Computed values

At the HSE06 on r2SCAN geometries level, an In atom (bonded to 5 O; 2.75 Å from the defect) at interstitial H (charge +1; as a hydroxyl; nearest metals Zn at 2.3 Å, Zn at 2.4 Å, Zn at 2.6 Å, In at 2.8 Å and Zn at 3.0 Å) in amorphous In-Ga-Zn-O (In:Ga:Zn = 5:1:3) (remark: such values missed their lab check, which had only other elements; a learned potential made the glass) shows a ¹¹⁵In nuclear quadrupole coupling constant (C_Q) of 194 MHz.
According to HSE06 on r2SCAN geometries, an In atom (bonded to 5 O at 2.07 to 2.22 Å) (the lower in coupling of 2 such) in In-Zn-O in the amorphous phase (In:Zn at. ratio 5:1) (non-defective cell, melt-quench realization 7) (remark: such values missed their lab check, which had only other elements; a learned potential made the glass) has a ¹¹⁵In nuclear quadrupole coupling constant (C_Q) of 318 MHz.
According to r²SCAN, an In atom (bonded to 5 O; 3.47 Å from the defect) at interstitial H (charge -1; as H on metal; nearest metals In at 1.7 Å, In at 2.0 Å, In at 3.1 Å, In at 3.5 Å and Ga at 3.7 Å) in amorphous In-Ga-Zn-O (In:Ga:Zn = 10:1:1) (remark: such values missed their lab check, which had only other elements; a learned potential made the glass; usually not the lowest form at this charge) has a ¹¹⁵In nuclear quadrupole coupling constant (C_Q) of 301 MHz and a η_Q of 0.44.
At the HSE06 on r2SCAN geometries level, an In atom (bonded to 5 O; 3.11 Å from the defect) at interstitial H (charge +1; as a hydroxyl; nearest metals In at 2.5 Å, In at 2.6 Å, In at 2.8 Å, Ga at 2.8 Å and In at 3.1 Å) in In-Ga-O in the amorphous phase (In:Ga at. ratio 2:1) (remark: such values missed their lab check, which had only other elements; a learned potential made the glass) shows a ¹¹⁵In nuclear quadrupole coupling constant (C_Q) of -341 MHz.
At the HSE06 on r2SCAN geometries level, an In atom (bonded to 6 O; 3.73 Å from the defect) at an O vacancy with one H 2.5 Å away (charge -1; as H on metal; the missing O was bonded to 1 In and 3 Zn; the metals nearest to the vacant site are In at 1.6 Å, Zn at 1.8 Å, Zn at 1.8 Å, Zn at 2.1 Å and In at 3.4 Å) in In-Zn-O in the amorphous phase (In:Zn at. ratio 1:2) (remark: such values missed their lab check, which had only other elements; a learned potential made the glass; it may ionize in a larger cell; metals trap two of the electrons, and in HSE06 such forms are almost never as stable as charge +1) shows a ¹¹⁵In nuclear quadrupole coupling constant (C_Q) of -148 MHz.
According to HSE06 on r2SCAN geometries, an In atom (bonded to 6 O at 2.11 to 2.29 Å) in In2O3 in the amorphous phase (non-defective cell, melt-quench realization 5) (remark: such values missed their lab check, which had only other elements; a learned potential made the glass) has a ¹¹⁵In nuclear quadrupole coupling constant (C_Q) of 145 MHz.
At the r²SCAN level, an In atom (with a share of the trapped electrons; neighbours O at 2.14, 2.18, 2.30 and 2.32 Å; nearest metal Ga at 2.61 Å; 1.52 Å from the defect) at an O vacancy with one H 2.6 Å away (charge -1; as H on metal; the missing O was bonded to 1 In, 1 Ga and 1 Zn; the metals nearest to the vacant site are In at 1.5 Å, Ga at 1.6 Å, Ga at 2.6 Å, Ga at 3.5 Å and Ga at 3.6 Å) in amorphous InGaZnO4 (remark: such values missed their lab check, which had only other elements; a learned potential made the glass; the structure isn't a minimum in HSE06; metals trap two of the electrons, and in HSE06 such forms are almost never as stable as charge +1) shows a ¹¹⁵In nuclear quadrupole coupling constant (C_Q) of -272 MHz and a η_Q of 0.55.
At the HSE06 on r2SCAN geometries level, an In atom (bonded to 6 O at 2.11 to 2.29 Å) (the higher in coupling of 2 such) in In-Ga-O in the amorphous phase (In:Ga at. ratio 3:1) (non-defective cell, melt-quench realization 5) (remark: such values missed their lab check, which had only other elements; a learned potential made the glass; the sign means little, as η is near 1) shows a ¹¹⁵In nuclear quadrupole coupling constant (C_Q) of -161 MHz.
According to LAK on r2SCAN geometries, an In atom (bonded to 5 O and 1 H; to 5 O without the defect; 1.82 Å from the defect) at interstitial H (charge -1; as H on metal; nearest metals In at 1.8 Å, In at 1.8 Å, In at 3.2 Å, In at 3.5 Å and In at 3.6 Å) in In-Zn-O in the amorphous phase (In:Zn at. ratio 2:1) (remark: such values missed their lab check, which had only other elements; a learned potential made the glass; usually not the lowest form at this charge; includes a lasting rearrangement of the glass) has a ¹¹⁵In nuclear quadrupole coupling constant (C_Q) of 192 MHz.
At the r²SCAN level, an In atom (bonded to 6 O at 2.11 to 2.34 Å) in In-Zn-O in the amorphous phase (In:Zn at. ratio 1:1) (non-defective cell, melt-quench realization 5) (remark: such values missed their lab check, which had only other elements; a learned potential made the glass) shows a ¹¹⁵In nuclear quadrupole coupling constant (C_Q) of -82 MHz and a η_Q of 0.52.
According to r²SCAN, an In atom (bonded to 5 O at 2.10 to 2.16 Å) in amorphous In-Ga-Zn oxide (In:Ga:Zn = 2:3:1) (defect-free, quenched sample 6) (remark: such values missed their lab check, which had only other elements; a learned potential made the glass) has a ¹¹⁵In nuclear quadrupole coupling constant (C_Q) of 117 MHz and a η_Q of 0.58.
According to HSE06 on r2SCAN geometries, an In atom (bonded to 5 O; 3.09 Å from the defect) at interstitial H (charge +1; as a hydroxyl; nearest metals Ga at 2.4 Å, In at 2.6 Å, Zn at 2.9 Å, In at 3.1 Å and In at 3.2 Å) in amorphous In-Ga-Zn oxide (In:Ga:Zn = 5:1:6) (remark: such values missed their lab check, which had only other elements; a learned potential made the glass) has a ¹¹⁵In nuclear quadrupole coupling constant (C_Q) of 222 MHz.
At the HSE06 on r2SCAN geometries level, an In atom (bonded to 4 O at 2.04 to 2.08 Å) in amorphous In-Zn oxide (In:Zn = 1:3) (defect-free, quenched sample 5) (remark: such values missed their lab check, which had only other elements; a learned potential made the glass) shows a ¹¹⁵In nuclear quadrupole coupling constant (C_Q) of -214 MHz.
At the r²SCAN level, an In atom (bonded to 6 O; 3.21 Å from the defect) at interstitial H (charge -1; as a hydroxyl; nearest metals Zn at 2.3 Å, In at 2.4 Å, In at 2.5 Å, In at 3.0 Å and In at 3.2 Å) in amorphous In-Ga-Zn-O (In:Ga:Zn = 3:1:1) (remark: such values missed their lab check, which had only other elements; a learned potential made the glass; it may ionize in a larger cell; metals trap two of the electrons, and in HSE06 such forms are almost never as stable as charge +1) shows a ¹¹⁵In nuclear quadrupole coupling constant (C_Q) of 261 MHz and a η_Q of 0.26.
According to HSE06 on r2SCAN geometries, an In atom (with a share of the trapped electrons; neighbours O at 2.13, 2.27, 2.31, 2.46 and 2.53 Å; nearest metal Ga at 2.64 Å; 1.68 Å from the defect) at an O vacancy (charge 0; the missing O was bonded to 2 In and 1 Ga; nearest metals Ga at 1.6 Å, In at 1.7 Å, In at 2.7 Å, In at 2.9 Å and Ga at 3.4 Å) in In-Ga-O in the amorphous phase (In:Ga at. ratio 1:2) (remark: such values missed their lab check, which had only other elements; a learned potential made the glass) has a ¹¹⁵In nuclear quadrupole coupling constant (C_Q) of -414 MHz and a η_Q of 0.54.
According to r²SCAN, an In atom (bonded to 6 O and 1 H; to 6 O without the defect; 2.35 Å from the defect) at interstitial H (charge -1; as H on metal; nearest metals Ga at 1.7 Å, In at 1.9 Å, In at 2.3 Å, Zn at 3.2 Å and Ga at 3.5 Å) in amorphous In-Ga-Zn-O (In:Ga:Zn = 3:1:2) (remark: such values missed their lab check, which had only other elements; a learned potential made the glass; usually not the lowest form at this charge) has a ¹¹⁵In nuclear quadrupole coupling constant (C_Q) of -173 MHz and a η_Q of 0.87.